Computed values

(101)-oriented alpha-cristobalite SiO2 with a silanol number of 4.9 OH/nm2 (all single silanols), reaction Zn-O-H* + AlMe3 → Zn-O-AlMe2* + CH4 (next cycle's ligand exchange; following O-H* + ZnMe2 → O-ZnMe* + CH4 and then O-ZnMe* + H2O → O-Zn(OH)* + CH4; the grafted Zn is bonded to one O and one OH of the surface), lateral cell size 1.63 nm² by transition-state theory on HSE06-D3(BJ)//r²SCAN+rVV10 (remark: r2SCAN+rVV10 missed its lab check on barriers) → log10 of the rate constant of crossing the barrier in s⁻¹ (from the adsorbed state, 100 °C) -0.4, log10 of the rate constant of crossing the barrier in s⁻¹ (from the adsorbed state, 200 °C) 2.6, log10 of the rate constant of crossing the barrier in s⁻¹ (from the adsorbed state, 300 °C) 4.5, log10 of the rate constant of crossing the barrier in s⁻¹ (from the adsorbed state, 400 °C) 5.9
otherwise adsorbate-free Ge(001)-(2×1), reaction In(CH3)2* → InCH3* + CH3* (decomposition of an adsorbed fragment; the group's CH3 moves to a surface Ge atom that is three or more bonds from its site, and its In atom bonds to a surface Ge atom that is two bonds from its site) at the two atoms of one dimer (Ge-In(CH3)2 and Ge-CH3), lateral cell area of 2.56 nm² by transition-state theory on r²SCAN+rVV10 (remark: this method missed its lab check on barriers; the reference surface relaxed to a lower form) → log10 of the rate constant of crossing the barrier in s⁻¹ (300 °C) 7.2, log10 of the rate constant of crossing the barrier in s⁻¹ (400 °C) 7.9, log10 of the rate constant of crossing the barrier in s⁻¹ (500 °C) 8.5
Si(001)-(2×1) with SB steps having rebonded edges and H passivation away from the reaction site, reaction SbH3(g) → SbH2* + H* (dissociative adsorption) at the two atoms of the upper terrace's last dimer (bare Si and bare Si), lateral cell area of 4.73 nm² by transition-state theory on HSE06-D3(BJ)//r²SCAN+rVV10 (remark: r2SCAN+rVV10 missed its lab check on barriers; a barrierless path may exist; a lower path may exist) → log10 of the rate constant of crossing the barrier in s⁻¹ (from the adsorbed state, 1000 °C) 12.4
β-Si3N4(0001) with respective NH2 and NH surface densities of 6.0 and 6.0 nm⁻², reaction N-H* + N-Mg(C5H5)* → (N)2Mg* + CpH (later ligand exchange; following N-H* + MgCp2 → N-Mg(C5H5)* + CpH; the grafted Mg is bonded to one N and two NH2 of the surface), lateral cell size 1.50 nm² by transition-state theory on r²SCAN+rVV10 (remark: this method missed its lab check on barriers; the products lie above the transition state) → log10 of the rate constant of crossing the barrier in s⁻¹ (100 °C) -6.3, log10 of the rate constant of crossing the barrier in s⁻¹ (200 °C) -2.2, log10 of the rate constant of crossing the barrier in s⁻¹ (300 °C) 0.4, log10 of the rate constant of crossing the barrier in s⁻¹ (400 °C) 2.3